Calculated properties

chalcopyrite CdSiAs2 (I-42d, No. 122), C_As center by DFT-HSE06 => transition level above valence band (0/-1) 0.02 eV, transition level below conduction band (0/-1) 1.41 eV
(112)-oriented La2MgZn4Ga3 surface (P-4m2, No. 115), ZnGa termination above La2MgZn2Ga by DFT-r2SCAN => outer atoms move out from slab middle (Zn) -0.26 Å, outer atoms move out from slab middle (Ga) -0.22 Å
(010)-oriented KYb(BH4)4 surface (C2/c, No. 15), 2 H termination above 2 H, a half layer of H, 2 B and 2 H by DFT-r2SCAN => outer atoms move out from slab middle (H) -0.06 Å
BeZnSi2As4 (I-4), C on As's site by r2SCAN with HSE06 band edges => transition level above valence band (0/-1) 0.05 eV, transition level below conduction band (0/-1) 1.71 eV